ordered K0.8Na0.2F (R-3m, rhombohedral) / r2SCAN / first-neighbor distance r(Na–F) 2.43 Å / first-neighbor distance r(K–F) 2.63 Å
Sc8C3NSe3 (R-3m) / r2SCAN / first-neighbor distance r(Sc–C) 2.32 Å / first-neighbor distance r(Sc–N) 2.33 Å / first-neighbor distance r(Sc–Se) 2.71 Å
Mg2Hg2IO6 (C2/m, monoclinic) / r2SCAN / first-neighbor distance r(I–O) 1.89 Å / first-neighbor distance r(Mg–O) 2.10 Å / minimum Hg–Hg interatomic distance 2.66 Å
MgTiPd2 (Fm-3m) / r2SCAN / first-neighbor distance r(Mg–Pd) 2.73 Å / first-neighbor distance r(Ti–Pd) 2.73 Å
Sr-Mg-Zn compound SrMgZn11 (C2/m, monoclinic) / r2SCAN / minimum Zn–Zn interatomic distance 2.57 Å / first-neighbor distance r(Mg–Zn) 2.62 Å / first-neighbor distance r(Sr–Zn) 3.24 Å
SrCr2F6 (strontium chromium fluoride) (C2/m, monoclinic) / r²SCAN+U / first-neighbor distance r(Cr–F) 1.96 Å / first-neighbor distance r(Sr–F) 2.42 Å
Tl2CeAcS4 (thallium cerium actinium sulfide) (P2/m, monoclinic) / r²SCAN+rVV10 / first-neighbor distance r(Ce–S) 2.87 Å / first-neighbor distance r(Ac–S) 2.97 Å / first-neighbor distance r(Tl–S) 3.23 Å
Rb3ReH8 (I-42m) / r2SCAN / first-neighbor distance r(Re–H) 1.70 Å / first-neighbor distance r(Rb–H) 2.76 Å
lithium europium tetraphosphate (LiEuP4O12) (C2/c, monoclinic) / r2SCAN / first-neighbor distance r(P–O) 1.49 Å / first-neighbor distance r(Li–O) 1.94 Å / first-neighbor distance r(Eu–O) 2.32 Å
MnAu2Zn3 (Cmmm) / r2SCAN / first-neighbor distance r(Au–Zn) 2.73 Å / first-neighbor distance r(Mn–Au) 2.75 Å
Na2BaVSe4 (sodium barium vanadium selenide) (I-42m, tetragonal) / r²SCAN+rVV10 / first-neighbor distance r(V–Se) 2.35 Å / first-neighbor distance r(Na–Se) 2.81 Å / first-neighbor distance r(Ba–Se) 3.41 Å
CaLaCuGaO5 (Cm, monoclinic) / r2SCAN / first-neighbor distance r(Ga–O) 1.81 Å / first-neighbor distance r(Cu–O) 1.91 Å / first-neighbor distance r(Ca–O) 2.33 Å / first-neighbor distance r(La–O) 2.43 Å
Sm-Mg-Pt compound SmMgPt (P-62m, hexagonal) / r2SCAN / first-neighbor distance r(Mg–Pt) 2.73 Å / first-neighbor distance r(Sm–Pt) 3.04 Å
CaCuMgF6 (P-31c) / r2SCAN / first-neighbor distance r(Mg–F) 1.98 Å / first-neighbor distance r(Cu–F) 2.02 Å / first-neighbor distance r(Ca–F) 2.28 Å
MnV(PO4)2(OH)2 (P-1, triclinic) / r²SCAN+U / first-neighbor distance r(H–O) 0.98 Å / first-neighbor distance r(P–O) 1.53 Å / first-neighbor distance r(V–O) 1.87 Å / first-neighbor distance r(Mn–O) 1.88 Å
NaSrRu2O8 (I-4) / r2SCAN / first-neighbor distance r(Ru–O) 1.75 Å / first-neighbor distance r(Na–O) 2.56 Å / first-neighbor distance r(Sr–O) 2.57 Å
TlNdP2S7 (P21/c, monoclinic) / r²SCAN+rVV10 / first-neighbor distance r(P–S) 2.00 Å / first-neighbor distance r(Nd–S) 2.88 Å / first-neighbor distance r(Tl–S) 3.21 Å
YV6Sn4Ge2 (yttrium vanadium tin germanide) (P6/mmm, hexagonal) / r2SCAN / first-neighbor distance r(V–Ge) 2.62 Å / first-neighbor distance r(V–Sn) 2.84 Å / first-neighbor distance r(Y–Sn) 3.00 Å
C15b YMgNi4 / r2SCAN / minimum Ni–Ni interatomic distance 2.43 Å / first-neighbor distance r(Mg–Ni) 2.88 Å / first-neighbor distance r(Y–Ni) 2.88 Å
Hf2Ir5Si3 (hafnium iridium silicide) (Cmc21, orthorhombic) / r2SCAN / first-neighbor distance r(Ir–Si) 2.29 Å / first-neighbor distance r(Hf–Si) 2.65 Å / first-neighbor distance r(Hf–Ir) 2.75 Å
Cs3W2Cl9 (cesium tungsten chloride) (P63/mmc, hexagonal) / r²SCAN+U+rVV10 / first-neighbor distance r(W–Cl) 2.41 Å / first-neighbor distance r(Cs–Cl) 3.57 Å
Sc-Mo-Al compound ScMoAl2 (Immm, orthorhombic) / r2SCAN / first-neighbor distance r(Mo–Al) 2.77 Å / first-neighbor distance r(Sc–Al) 2.83 Å
K5NaCl6 (potassium sodium chloride) (C2/m, monoclinic) / r²SCAN+rVV10 / first-neighbor distance r(Na–Cl) 2.92 Å / first-neighbor distance r(K–Cl) 3.06 Å
Rb6UMo4O18 (rubidium uranium molybdenum oxide) (C2/c, monoclinic) / r2SCAN / first-neighbor distance r(Mo–O) 1.74 Å / first-neighbor distance r(U–O) 1.82 Å / first-neighbor distance r(Rb–O) 2.79 Å